Simulation summary

r²SCAN with semicore states gives an O atom (bonded to 2 In and 1 Zn at 1.91 to 2.13 Å) in amorphous InGaZnO4 with a low mass density of 5.24 g cm⁻³ (defect-free quenched configuration #8) (remark: such values missed their lab check; a learned potential made the glass) a quadrupole coupling C_Q of ¹⁷O of 2.58 MHz.